Simulation summary

film of Nb2O5(100) [C2/c] on CaPtF6(01-12) [R-3] by r2SCAN+rVV10 => interfacial work of separation 0.949 J m⁻², shortest nearest-neighbor distance across the interface 2.19 angstrom, interface dipole -0.311 eV
ZrSSe on MoSSe by r2SCAN+rVV10 with HSE06 band edges (remark: this method failed a lab check: barrier for holes) => Ev(MoSSe) - Ev(ZrSSe) 0.692 eV